Simulation summary

Ti5W3In2 (Pmmm) by r2SCAN (remark: the magnetic order is undecided) → magnetization M 0.05 μB/atom
Sr2NbMoO6 (P4/mbm) by r2SCAN → max. atomic moment 1.03 μB, Js 0.00 T, magnitude of the spin polarization at the Fermi level 0.00 %, energy advantage of parallel spin alignment over the best alternative arrangement -270 meV per magnetic atom
zinc blende AlP (F-43m) by PBEsol → magnetization M 0.00 μB/atom
AlF3 (R3m) by r2SCAN → energy relative to competing phases 245 meV atom⁻¹
Zn2SiO4 (P4122) by r2SCAN → theoretical density 5.47 g/cm3, energy relative to competing phases 86 meV atom⁻¹, E_coh per atom 4.89 eV/atom; vs experiment: Zn2SiO4 (willemite, R-3): density 3.9 g/cm³
Nb7O8 (Cmmm) by r2SCAN → bulk modulus B0 231 GPa
Pt3Zn5Sn2 (P-3m1) by r2SCAN → formation energy per atom -0.46 eV/atom
NiSnSb2 (Immm) by r2SCAN → G 36 GPa, modulus of elasticity 93 GPa
LaCoInO5 (Pmmm) by r²SCAN+U → formation energy per atom -1.92 eV/atom
WCu3 (P21) by r2SCAN → theoretical density 12.19 g/cm3, energy relative to competing phases 65 meV atom⁻¹, E_coh per atom 4.85 eV/atom, density of states at the Fermi level 0.33 per eV per atom
rock salt ZrN by r2SCAN → theoretical density 7.25 g/cm3, energy relative to competing phases 16 meV atom⁻¹, E_coh per atom 7.18 eV/atom, density of states at the Fermi level 0.32 per eV per atom; vs experiment: density 7.09 g/cm³ (cubic, 298 K), cohesive energy 7.52 eV per atom (NaCl type)
LiCoRh2F12 (R-3) by r²SCAN+U+rVV10 → bulk modulus B0 39 GPa